beta-Ga₂O₃ (space group C2/m), magnesium-on-gallium substitution, charge 0, spin 1/2, on the Ga site with 6 O at a mean 2.00 Å, about C1 symmetry, nucleus: Ga with 4 O at 1.81 to 1.86 Å, 3.29 Å from the atom with the most spin / DD-PBE0 on HSE06 geometries (remark: the isotropic part lacks core polarization) / A_iso(⁶⁹Ga) -5.44 MHz / anisotropic part (A∥ − a_iso)/2 of the ⁶⁹Ga hyperfine interaction 0.50 MHz
wurtzite GaN (space group P63mc), Zn on Ga's site, charge 0, spin 1/2, about Cs symmetry, nucleus: Ga with 4 N at 1.92 to 1.96 Å, 3.28 Å from the atom with the most spin / DD-PBE0 on HSE06 geometries (remark: the isotropic part lacks core polarization) / A_iso(⁶⁹Ga) -18.7 MHz / anisotropic part (A∥ − a_iso)/2 of the ⁶⁹Ga hyperfine interaction 1.52 MHz
InGaZnO₄ (space group P2/m), pair made of a nitrogen-on-oxygen substitution and zinc on the gallium site, Ga and Zn ordered in rows, charge +1, spin 1/2, on the O site with 2 Ga and 2 Zn at a mean 1.99 Å, about Cs symmetry, nucleus: Ga with 3 O at 1.84 Å and 1 N at 1.88 Å, 1.88 Å from the atom with the most spin / HSE (remark: this charge is never the stable one; the isotropic part lacks core polarization) / A_iso(⁶⁹Ga) -74.9 MHz / anisotropic part (A∥ − a_iso)/2 of the ⁶⁹Ga hyperfine interaction 2.17 MHz
GaAs, pair made of an oxygen-on-arsenic substitution and a gallium-site vacancy, charge -1, spin 1/2, about Cs symmetry, nucleus: Ga with 4 As at 2.44 to 2.47 Å, 2.44 Å from the atom with the most spin, mean of 2 alike / r2SCAN on HSE06 geometries (remark: the isotropic part lacks core polarization; in a test radical the isotropic part was over 25% off the all-electron value) / A_iso(⁶⁹Ga) -25.0 MHz / anisotropic part (A∥ − a_iso)/2 of the ⁶⁹Ga hyperfine interaction 1.56 MHz
GaP, interstitial gallium, charge +2, spin 1/2, about Td symmetry, nucleus: Ga with 4 P at 2.33 to 2.47 Å and 1 Ga at 2.87 Å, 2.87 Å from the atom with the most spin, mean of 6 alike / DD-PBE0 on HSE06 geometries (remark: the isotropic part lacks core polarization) / A_iso(⁶⁹Ga) 126 MHz / anisotropic part (A∥ − a_iso)/2 of the ⁶⁹Ga hyperfine interaction 3.40 MHz